{"formula": "tetragonal P42/nmc ZrO2 with Si substituting 6.25% of the cations", "case": "+1% biaxial strain relative to the polar phase's (111) plane, lowest-energy orientation for this phase, one Zr30Si2O64 SQS cell", "xc": "DFT-LDA", "remark": "not checked against measurements; the tetragonal cell is distorted, and is tetragonal only on average", "min(a_pc, b_pc, c_pc) [Å]": 5.027, "length of the middle pseudocubic axis [Å]": 5.055, "longest pseudocubic lattice parameter [Å]": 5.140}